Computed values

When cubic hafnium tungstate is calculated with r2SCANh, the calculated lowest direct bandgap is 5.36 eV, the ρ is 5.84 g/cm³ and the energy relative to the most stable decomposition products is 39 meV per atom.

When YSn (Cmcm, no. 63) is calculated with G0W0@r2SCAN, the excited-electron lifetime at 2 eV from one-shot GW is 7.0 fs, the hot-electron inelastic mean free path at 2 eV calculated with G0W0 is 3.4 nm, the hot-electron inelastic mean free path at 5 eV calculated with G0W0 is 0.7 nm, the hot-hole lifetime at 2 eV (G0W0) is 6.7 fs and the hole IMFP at 2 eV (G0W0) is 2.1 nm.

When K2Ti2O5 (C2/m) is calculated with DFT-r2SCAN, the shear modulus is 33 GPa and the tensile modulus is 86 GPa.

When the (121) surface of Pt5Si3 (Pbam, no. 55) is calculated with DFT-r2SCAN (remark: perhaps lowered by a distortion), the surface energy per unit area is 1.12 J m⁻².

We ran phonons at Γ and the response to a field (r2SCAN+rVV10) on CuAgAsP3 (P21/c, no. 14) and found that its AMSET input static dielectric constant ε0 is 16.5 and its polar phonon effective energy ħω_eff is 10 meV.

We ran DFT-r2SCAN on B4As3P (I-42m) and found that its ΔHf is -0.19 eV per atom.

When the (001) surface of BaMn2As2 (barium manganese arsenide) (I4/mmm, no. 139) is calculated with DFT-r2SCAN, the surface energy per unit area is 0.63 J m⁻².

When HfBeSi (P63/mmc, no. 194) (spin-orbit: if heavy) is calculated with the Boltzmann equation for a metal (on r2SCAN's electron-phonon coupling, with PBEsol's spin-orbit correction), the r2SCAN electron-phonon resistivity at 300 K, SOC-corrected where applicable is 22.17 micro-ohm cm, the minimum over directions of the phonon-limited resistivity ρ at 300 K (r2SCAN, with SOC correction if any) is 19.53 micro-ohm cm, the maximum-to-minimum directional resistivity ratio from r2SCAN with any spin-orbit coupling correction is 1.22, the r2SCAN electron mean free path at 300 K, including any spin-orbit correction is 33.2 nm, the Drude momentum relaxation time of electrons at 300 K in r2SCAN, with any spin-orbit coupling correction included is 54.3 fs and the 300 K resistivity of 8-nm-wide square nanowires from r2SCAN, corrected for spin-orbit interaction where applicable is 81.6 micro-ohm cm.